Compound; Space group; Case; Functional; Remark; Result
monoclinic Sc5GaN6; C2/m, No. 12; (010) surface plane, 4.7 Å thick layer; r²SCAN; doubtful; vacuum work function 3.36 eV
LuB2C; Pbam; (100) surface, 13.3 Å film; SG4; -; vacuum work function 3.26 eV
tetragonal YNbSe4; I41/a, No. 88; -; PET-OMAD-S (machine-learned potential); -; average volume per atom 25.3 A^3/atom
cubic Ti4Co7Ge6; Im-3m, No. 229; tungsten-for-titanium substitution (W_Ti), 1 out of 8; PBEsol+DMFT; -; "maximum PM-phase persistent d-shell moment 0.285 μB; max. instantaneous d moment 1.620 μB"
monoclinic Ru3Co2Ni2; Cm, No. 8; (010) surface plane, 6.4 Å thick layer; r²SCAN; -; net magnetic moment μ 0.95 μB/atom
Al5As3Sb2; R3m; neutral Al-on-Sb antisite (site 2 of 2), 40-atom cell; optB88-vdW; -; theoretical energy gap between occupied and unoccupied states 0.000 eV
MnCoAl2; Fm-3m; -; PBEsol; -; "density of states within about 0.4 eV of the Fermi energy 1.040 states/eV per atom; spin polarization near E_F -71.47 %; max. atomic spin moment m_s 1.488 μB"
orthorhombic NbCoGe; Pnma, No. 62; -; r²SCAN; -; heat of formation -0.43 eV/atom
orthorhombic Ti2WCo3Ge3; Amm2, No. 38; (010) surface plane, 10.5 Å thick layer; HSEsol; doubtful: it includes the strain energy of another functional's geometry; E_surf 2.14 J/m²
orthorhombic BaPdCl4; Pbcn, No. 60; -; r²SCAN; -; heat of formation -1.80 eV/atom
orthorhombic Ti5Ru6Sb; Immm, No. 71; (001) surface plane, 6.5 Å thick layer; r²SCAN; -; theoretical bandgap 0.00 eV
trigonal ordered Mg0.5Cd0.125Zn0.375O; P3m1, No. 156; neutral interstitial copper atom (Cu_i), relative to the pure elements, supercell of 48 atoms; LDA; doubtful: it includes the strain energy of another functional's geometry; energy of formation 2.26 eV